{"formula": "monoclinic Li2ZnSnSe4", "sg": "Pc", "xc": "BLYP", "E_form [eV atom⁻¹]": -0.89}